Simulation summary

formula & symmetry & method & average distance from Ni to its 10 nearest neighbors [Å] & average distance from Pd to its 10 nearest neighbors [Å] \\
\hline
CoGe$_2$Ni$_2$PdSi$_2$ & Pm & DFT (PBE) & 2.571 & 2.657 \\